Computed values

[r2SCAN] orthorhombic Cu2GeSe3 (Imm2, no. 44), Li(Ge), 1 in 5: length of lattice vector a = 3.908 Å, lattice constant b = 11.74 Å, unit cell dimension c = 5.596 Å, doped-site bond distance d_avg, averaged over the 4 nearest neighbours = 2.480 Å, lattice volume change on a per-atom basis = -0.789 %
[r2SCAN] trigonal Al2CuNi3Ti2 (P3m1, no. 156), Co(Ni) (next to 3 Al, 1 Cu, 3 Ni and 4 Ti), 1 in 12: length of lattice vector a = 4.016 Å, unit cell dimension c = 7.588 Å, doped-site bond distance d_avg, averaged over the 11 nearest neighbours = 2.536 Å, lattice volume change on a per-atom basis = -0.072 %
[r2SCAN] tetragonal Ge7Ir5 (I4mm, no. 107): length of lattice vector a = 8.024 Å, unit cell dimension c = 6.140 Å
[r2SCAN] PdIn (Pm-3m), Au substituting for Pd, 1 in 16: length of lattice vector a = 3.282 Å, doped-site bond distance d_avg, averaged over the 8 nearest neighbours = 2.882 Å, lattice volume change on a per-atom basis = 0.830 %
[HSE06] orthorhombic H2O2PRb (Pnma, no. 62), Cs(Rb), 12.5% Cs: length of lattice vector a = 8.247 Å, lattice constant b = 6.450 Å, unit cell dimension c = 7.769 Å, doped-site bond distance d_avg, averaged over the 13 nearest neighbours = 3.315 Å, lattice volume change on a per-atom basis = 1.580 %
[r2SCAN] V3Cr5 (Im-3m), Co substituting for Cr (next to 8 Cr), 1 in 20: length of lattice vector a = 5.749 Å, doped-site bond distance d_avg, averaged over the 8 nearest neighbours = 2.503 Å, lattice volume change on a per-atom basis = -0.353 %
[r2SCAN] triclinic AsGa4In3Sb6 (P1, no. 1): length of lattice vector a = 4.418 Å, lattice constant b = 7.641 Å, unit cell dimension c = 13.28 Å
[r2SCAN] trigonal Al2C2CrTi3 (P3m1, no. 156), Zr(Ti) (site 3 of 3), 1 in 12: length of lattice vector a = 3.019 Å, unit cell dimension c = 13.45 Å, doped-site bond distance d_avg, averaged over the 3 nearest neighbours = 2.225 Å, lattice volume change on a per-atom basis = 1.845 %
[r2SCAN] Co3Si (P63/mmc), Ag substituting for Co, 1 in 18: length of lattice vector a = 4.949 Å, unit cell dimension c = 3.950 Å, doped-site bond distance d_avg, averaged over the 12 nearest neighbours = 2.530 Å, lattice volume change on a per-atom basis = 3.160 %
[r2SCAN] tetragonal HfYZn2 (P4/mmm, no. 123): length of lattice vector a = 3.395 Å, unit cell dimension c = 6.901 Å
[r2SCAN] alpha-CuInSe2, Ca(In), 1 in 8: length of lattice vector a = 5.801 Å, unit cell dimension c = 11.82 Å, doped-site bond distance d_avg, averaged over the 4 nearest neighbours = 2.784 Å, lattice volume change on a per-atom basis = 1.073 %
[HSE06] FrSeO2F (P21/m): length of lattice vector a = 4.950 Å, lattice constant b = 6.737 Å, unit cell dimension c = 8.096 Å, density = 4.548 g/cm³, average nearest-neighbor distance ⟨d_NN⟩ = 1.993 Å, conventional unit-cell parameter β = 107.3 deg
[PBEsol] Mg3Ga2Al, (010) film, about 7 Å thick ({001} on the underlying tetragonal axes): length of lattice vector a = 5.673 Å, lattice constant b = 5.846 Å, average nearest-neighbor distance ⟨d_NN⟩ = 2.796 Å, out-of-plane distance between the outermost atoms = 4.730 Å
[PBEsol] trigonal Ag4Co3Cu5 (P3m1, no. 156): length of lattice vector a = 2.652 Å, unit cell dimension c = 25.73 Å
[r2SCAN] tetragonal CoRuSc2 (P4/mmm, no. 123), Pd(Co), 1 in 8: length of lattice vector a = 3.169 Å, unit cell dimension c = 6.287 Å, doped-site bond distance d_avg, averaged over the 8 nearest neighbours = 2.782 Å, lattice volume change on a per-atom basis = 1.128 %
[r2SCAN] MgCN2 (R-3m), Cd substituting for Mg, 1 in 8: length of lattice vector a = 3.302 Å, unit cell dimension c = 14.19 Å, doped-site bond distance d_avg, averaged over the 6 nearest neighbours = 2.325 Å, lattice volume change on a per-atom basis = 2.796 %
[PBEsol] As2BeK2Rb2, (11-20) film, about 8 Å thick (on the ordered crystal's own axes): length of lattice vector a = 9.461 Å, lattice constant b = 9.850 Å, average nearest-neighbor distance ⟨d_NN⟩ = 2.754 Å, out-of-plane distance between the outermost atoms = 6.003 Å
[r2SCAN] rhombohedral Al4IrPd3 (R3, no. 146): length of lattice vector a = 6.911 Å, unit cell dimension c = 8.296 Å
[r2SCAN] monoclinic BaO4W (C2/c, no. 15), Mo(W), 1 in 4: length of lattice vector a = 7.983 Å, lattice constant b = 12.68 Å, unit cell dimension c = 5.645 Å, doped-site bond distance d_avg, averaged over the 4 nearest neighbours = 1.777 Å, lattice volume change on a per-atom basis = -0.126 %
[r2SCAN] trigonal C2Hf2NZr (P3m1, no. 156), B(C) (next to 6 Hf), 25% B: length of lattice vector a = 3.284 Å, unit cell dimension c = 8.101 Å, doped-site bond distance d_avg, averaged over the 6 nearest neighbours = 2.361 Å, lattice volume change on a per-atom basis = 1.765 %
[r2SCAN] monoclinic Ag3Mg2O6Pt (C2/m, no. 12): length of lattice vector a = 5.306 Å, lattice constant b = 9.192 Å, unit cell dimension c = 6.399 Å, density = 7.346 g/cm³, average nearest-neighbor distance ⟨d_NN⟩ = 2.024 Å, conventional unit-cell parameter β = 106.1 deg
[r2SCAN] L12 TiPt3 (Pm-3m), Co substituting for Ti, 1 in 8: length of lattice vector a = 3.914 Å, doped-site bond distance d_avg, averaged over the 12 nearest neighbours = 2.784 Å, lattice volume change on a per-atom basis = -0.498 %
[r2SCAN] PtCu3 (Pm-3m), Sb substituting for Cu, 1 in 24: length of lattice vector a = 3.712 Å, doped-site bond distance d_avg, averaged over the 12 nearest neighbours = 2.699 Å, lattice volume change on a per-atom basis = 2.330 %
[r2SCAN] Fr2NaRhF6 (Fm-3m), Pb substituting for Na, 1 in 4: length of lattice vector a = 8.960 Å, doped-site bond distance d_avg, averaged over the 6 nearest neighbours = 2.400 Å, lattice volume change on a per-atom basis = 3.313 %